compound  symmetry  system  functional  remark  lowest principal value of the saddle's elastic dipole less the ground state's orientation average (positive if it expands the crystal) [eV]  middle principal value of the saddle's elastic dipole less the ground state's orientation average (positive if it expands the crystal) [eV]  highest principal value of the saddle's elastic dipole less the ground state's orientation average (positive if it expands the crystal) [eV]
zinc blende Si₀.₅Ge₀.₅  -  Nᵢ diffusion, an ordered alloy, path: the lowest for long-range travel, charge -1  DFT (PBEsol)  not checked against measurements  -12.8  0.6  10.9
θ-alumina  -  V_O-mediated F_O diffusion, path: the lowest for long-range travel along one line, charge +1  DFT (PBEsol)  not checked against measurements  -1.3  6.7  8.9
hexagonal La2O3  P-3m1  Ga migration by the interstitial mechanism, path: the lowest for long-range travel within one plane, charge +1  DFT (PBEsol)  a rival form or path lies close; not checked against measurements  4.0  10.6  19.7
gallium nitride  -  Bᵢ diffusion, path: the lowest for long-range travel within one plane, charge +3  HSE06 hybrid DFT  a rival form or path lies close; not checked against measurements  -3.0  -0.6  7.9